{"compound": "La3Pt3InGaSn", "space_group": "Pm", "system": "-1.5% biaxial strain in the (100) plane", "method": "r²SCAN", "mean density of states in a window of roughly ±0.2 eV centred on EF [states/eV per atom]": 0.588, "energy difference ΔE with respect to the unstrained lattice [meV/atom]": 5.172, "direction-averaged in-plane stress σip (positive for tension) [GPa]": -2.464}
{"compound": "FeTaTi2", "space_group": "#123", "method": "DFT-LDA", "mean density of states in a window of roughly ±0.2 eV centred on EF [states/eV per atom]": 0.871, "average vF [10⁵ m/s]": 3.220}
{"compound": "Al3CoW2", "space_group": "#166", "method": "OFR2", "mean density of states in a window of roughly ±0.2 eV centred on EF [states/eV per atom]": 0.302}
{"compound": "CdIr2Sc", "space_group": "#225", "method": "r²SCAN", "mean density of states in a window of roughly ±0.2 eV centred on EF [states/eV per atom]": 0.459, "average vF [10⁵ m/s]": 6.965, "isotropic shear modulus μ (Hill approximation) [GPa]": 67.39, "VRH-averaged elastic modulus E [GPa]": 180.0, "second-order elastic constant C11 [GPa]": 228.7, "second-order elastic constant C12 [GPa]": 158.7}
{"compound": "Ag2Al6CoRu", "space_group": "#156", "system": "(10-10) biaxial strain, ε = -2.4%", "method": "OFR2", "mean density of states in a window of roughly ±0.2 eV centred on EF [states/eV per atom]": 0.354}
{"compound": "MgCuSTe", "space_group": "P4/mmm", "method": "GGA-PBEsol", "mean density of states in a window of roughly ±0.2 eV centred on EF [states/eV per atom]": 0.429, "average vF [10⁵ m/s]": 4.985}
{"compound": "HfMo5", "space_group": "Cmmm", "method": "DFT-LDA", "mean density of states in a window of roughly ±0.2 eV centred on EF [states/eV per atom]": 0.482}
{"compound": "CrRu3", "space_group": "#25", "method": "HSE03", "mean density of states in a window of roughly ±0.2 eV centred on EF [states/eV per atom]": 0.780, "average vF [10⁵ m/s]": 4.926}
{"compound": "AlCoNb", "space_group": "#194", "system": "at the lattice parameters of NbRuCo", "method": "GGA-PBEsol", "mean density of states in a window of roughly ±0.2 eV centred on EF [states/eV per atom]": 0.503, "isotropic shear modulus μ (Hill approximation) [GPa]": 73.52, "VRH-averaged elastic modulus E [GPa]": 198.7, "second-order elastic constant C11 [GPa]": 345.2, "second-order elastic constant C12 [GPa]": 244.0, "second-order elastic constant C13 [GPa]": 126.7}
{"compound": "Au4Ba2GaZn3", "space_group": "#115", "method": "SCAN", "mean density of states in a window of roughly ±0.2 eV centred on EF [states/eV per atom]": 0.402}
{"compound": "S5TeVW2", "space_group": "#156", "method": "SCAN+rVV10", "mean density of states in a window of roughly ±0.2 eV centred on EF [states/eV per atom]": 0.155, "spin polarization near EF [%]": -62.97, "max. atomic spin moment ms [μ_B]": 0.974}
{"compound": "HfMoN2", "space_group": "P-6m2", "system": "at 8 GPa", "method": "LAK", "mean density of states in a window of roughly ±0.2 eV centred on EF [states/eV per atom]": 0.341}
{"compound": "iron monosilicide (FeSi)", "space_group": "#221", "system": "(111) biaxial strain, ε = +1.5%", "method": "vdW-DF3-opt2", "remark": "doubtful: the k-mesh, or the interpolation on it, may be too coarse", "mean density of states in a window of roughly ±0.2 eV centred on EF [states/eV per atom]": 0.343, "average vF [10⁵ m/s]": 1.627}
{"compound": "Co3CuNb2", "space_group": "#166", "system": "(10-10) biaxial strain, ε = -1%", "method": "DFT-LDA", "mean density of states in a window of roughly ±0.2 eV centred on EF [states/eV per atom]": 1.356}
{"compound": "AuCa2Pt", "space_group": "#38", "method": "GGA-PBEsol", "mean density of states in a window of roughly ±0.2 eV centred on EF [states/eV per atom]": 0.348, "average vF [10⁵ m/s]": 6.788}
{"compound": "BaIrO2", "space_group": "#63", "system": "(010) biaxial strain, ε = +1%", "method": "MGGAC", "mean density of states in a window of roughly ±0.2 eV centred on EF [states/eV per atom]": 0.410}